{"compound": "Ca₅Au₄Mg", "space_group": "#123", "system": "under uniaxial strain of +2.4% in the [001] direction", "method": "hybrid DFT (HSE06)", "calculated band gap [eV]": 0.00}
{"compound": "Mn6GaGe", "space_group": "P-6m2", "method": "MACE-MPA-0 (machine-learned potential)", "incompressibility [GPa]": 90}
{"compound": "HfTiN₂H₂", "space_group": "#99", "method": "DFT (r2SCAN)", "volume per atom [Å^3/atom]": 10.4}
{"compound": "Sr₂GeO₂Te₂", "space_group": "#12", "method": "DFT-PBEsol", "average electron effective mass [m_e]": 1.45}